Computed values

[ωB97M-V//ωB97X-D3(BJ)] gaseous W(CO)5(N2), name: pentacarbonyl(dinitrogen)tungsten (remark: not checked against measurements; far from the other functionals): IP_vert = 7.97 eV, adiabatic ionisation potential (AIP) = 7.79 eV
[HSE06-D3(BJ)//r2SCAN+rVV10] SiO2(101) surface in the α-cristobalite phase with a silanol number of 4.9 OH/nm² (single silanols), etch step (*O)SiF3 + COF2(g) → *OCOF + SiF4(g) (COF2 breaking the last Si-O back bond; once the site has reacted with 2 HF), 1.63 nm² supercell: theoretical HOMO–LUMO gap of the thin slab before the step, including surface states = 7.73 eV, highest occupied orbital energy of the initial slab on the absolute vacuum scale = -9.20 eV, E_LUMO − E_vac of the slab before reaction = -1.47 eV, theoretical gap between the highest occupied and lowest unoccupied levels of the thin slab at the TS, including surface states = 7.25 eV, theoretical electronic band gap of the thin slab model at the end of the step, including surface states, with any evolved gas removed = 7.72 eV, E_HOMO − E_vac of the slab (after the step, any gaseous product desorbed) = -9.13 eV
[HSE06 ΔSCF on r2SCAN geometries] a-InGaZnO (In:Ga:Zn = 1:4:1), O atom (neighbours Ga at 1.85 Å (which has 5 O), Ga at 1.93 Å (6 O), In at 2.31 Å (5 O); 2.59 Å from the defect) at interstitial H (charge -1; as H on metal; nearest metals In at 1.9 Å, In at 2.0 Å, Zn at 2.8 Å, In at 2.9 Å and Ga at 3.2 Å) (remark: not checked against measurements; a learned potential made the glass; usually not the lowest form at this charge; without the cell's charged background, about 0.2 eV higher per unit of positive charge): XPS chemical shift ΔEb of the O 1s level relative to its mean in the defect-free film = -1.08 eV
[DFT-PBEsol] isolated Cu adatom on Mo(110) whose top layer contains Ga at a fraction of 1/4 (remark: the same calculation in r2SCAN+rVV10 missed its lab check on metal adatoms; the added element's arrangement is assumed): adsorption energy relative to the free atom (negative = bound) = -3.583 eV
[harmonic transition-state theory on optB88-vdW//rev-vdW-DF2] surface reaction H2(ads) + Cl(ads) → HCl(ads) + H(ads) on Rh(111) bearing 4.0 preadsorbed Cl per nm², 1.01 nm² surface supercell (remark: the same calculation in rev-vdW-DF2 missed its lab check on clean surfaces' barriers; a stray imaginary mode, so a lower structure may lie near; DFT didn't follow the whole path): 200 °C forward rate constant per site at unit coverages, log10(k/s⁻¹) = 6.6, 300 °C forward rate constant per site at unit coverages, log10(k/s⁻¹) = 7.9, 400 °C forward rate constant per site at unit coverages, log10(k/s⁻¹) = 8.8
[DFT (r2SCAN)] SrNi5P3 (space group Cmcm), relaxed using the r2SCAN functional, a the shortest axis and b the longest: G/A (ballistic) across (001) = 0.308 ×10¹⁵ S/m², G/A (ballistic) across (100) = 0.425 ×10¹⁵ S/m², G/A (ballistic) across (010) = 0.285 ×10¹⁵ S/m², G/A (ballistic) across (110) = 0.419 ×10¹⁵ S/m², G/A (ballistic) across (101) = 0.429 ×10¹⁵ S/m², G/A (ballistic) across (011) = 0.315 ×10¹⁵ S/m²
[rev-vdW-DF2//r2SCAN+rVV10] uncovered (110) surface of TiO2 in the rutile structure, etch step *TiBr + HBr(g) → *TiBr-Br + H (on 1 O) (HBr splitting its H-Br bond; once the site has reacted with 1 HBr), surface unit cell of 1.15 nm² (remark: not checked against measurements; a barrierless path may exist; a higher saddle may lie on the way; a lower path may exist; other bonds change too; sensitive to the slab's thickness; the product isn't quite the equation's; the saddle covers only a later part of the step; the saddle covers only part of the step): Eb,rev = 0.28 eV
[binary-encounter-Bethe (BEB) theory on Hartree-Fock orbitals with an ωB97M-V threshold] gaseous MoCl4Br, name: bromotetrachloromolybdenum (remark: not checked against measurements; its ionization threshold is unsure; Hartree-Fock's electronic state may differ from DFT's): electron-impact TICS at 10 eV = 0.0483 Å², electron-impact TICS at 12 eV = 0.255 Å², electron-impact TICS at 15 eV = 2.08 Å², electron-impact TICS at 20 eV = 6.85 Å², electron-impact TICS at 30 eV = 13.2 Å², electron-impact TICS at 50 eV = 18.2 Å²
[r2SCAN ΔSCF on r2SCAN+rVV10 geometries] β-Si3N4 (0001) facet functionalized with NH2 at 6.0/nm² and NH at 6.0/nm², Zr atom (in Cl3Zr; bonded to 3 Cl, and to 4 N of the surface) of the adsorbed product of the step N-H* + ZrCl4 → N-ZrCl3* + HCl, adsorbed at an areal density of 0.67/nm² (remark: not checked against measurements; the product may have lower forms; less sure, as electrons probably drifted into a level that the hole pulls down; less sure for a transition metal in a compound): ΔEB(Zr 3d5/2) relative to Zr bound to 4 Cl in ZrCl4(g) = -3.94 eV, final-state relaxation contribution to the Zr 3d5/2 chemical shift from zirconium bonded to 4 chlorine atoms in the free ZrCl4 molecule = -1.49 eV
[DFT (r2SCAN)] CoSi (space group P213) (remark: not checked against measurements): bulk ballistic G/A along [1-21] (T = 300 K) = 0.0665 ×10¹⁵ S/m²
[CCSD(T)//ωB97X-D3(BJ)] the gas-phase dissociative electron attachment e⁻ + PH2(SH) → PH2⁻ + SH (remark: not checked against measurements): 0 K thermochemical threshold energy = 1.53 eV
[LAK on r2SCAN geometries] a-InGaZnO (In:Ga:Zn = 1:1:4), O atom (bonded to 3 Ga; 3.19 Å from the defect) at an O vacancy (charge 0; the missing O was bonded to 1 In, 1 Ga and 1 Zn; nearest metals Ga at 1.4 Å, Zn at 1.5 Å, In at 2.8 Å, Ga at 3.3 Å and Zn at 3.5 Å) (remark: such values missed their lab check; a learned potential made the glass): ¹⁷O quadrupolar coupling constant C_Q = 4.68 MHz